interstitial hydrogen near the interface between amorphous Al2O3 and monolayer MoS2 (z = 2.4 Å into a-Al2O3 (z = 0 at interface 1), nearest bonded atoms 1 O at q = +1 and 1 H at q = -1) was studied in HISS (remark: one site in one model; a metastable level in HSE06; the defect moves or rebonds away from this site; the same calculation in HSE06 missed its lab check), where its thermodynamic charge transition level ε(0/-1) relative to the valence band maximum of monolayer MoS2 equals 1.36 eV.